[r2SCAN molecular dynamics] Cl-terminated Si(100)-(2×1) (initially one Cl per dimer atom) with 6.8 Cl atoms per nm² replaced by F, recoil ejection of SiF from the surface, kick along the outward normal to the group SiF as a whole, which has 3 Si-Si bonds to the surface and whose Si lies 1.51 Å below the highest atom, 1.18 nm² cell at 0 K (remark: not checked against measurements): estimated residual outward kinetic energy of SiF after escape, for a recoil energy of 8.553 eV = 0.39 eV, estimated residual outward kinetic energy of SiF after escape, for a recoil energy of 9.023 eV = 0.68 eV
[r2SCAN molecular dynamics] β-Si3N4(0001) with 6.0 F and 6.0 NH per nm², recoil ejection of SiF from the surface, kick 25° from the outward normal at a random open azimuth to the group SiF as a whole, which has 3 Si-N bonds to the surface and whose Si lies 1.28 Å below the highest atom, 1.50 nm² cell at 0 K (remark: not checked against measurements): estimated residual outward kinetic energy of SiF after escape, for a recoil energy of 21.89 eV = 0.13 eV, estimated residual outward kinetic energy of SiF after escape, for a recoil energy of 22.65 eV = 0.90 eV, estimated residual outward kinetic energy of SiF after escape, for a recoil energy of 25.94 eV = 4.81 eV